1. Si3GeN4SeO (P1), P1 configuration, 54% heteroatomic pairs: RPBE (remark: doubtful: it includes the strain energy of another functional's geometry) energy per atom referenced to the P1-ordered phase with 46% unlike pairs 54.52 meV per atom